DFT results

In5Al3Pt6Si (R3) was studied in PBEsol, where its theoretical energy gap equals 0.0 eV.
Within HSE06, the (11-20) surface of CuSr (R-3m) (6.4 Å thick film) is found to have a theoretical energy gap of 0.0 eV.
Sr8N4O (F-43m) was studied in rSCAN, where its theoretical energy gap equals 0.5 eV.
The (101) surface of In4CuNi (P4/mmm) (7.1 Å thick film) was studied in HSE06, where its theoretical energy gap equals 0.0 eV.